Computed values

1. ZrSnS4, sheet: r2SCAN meta-GGA ionization potential 6.93 eV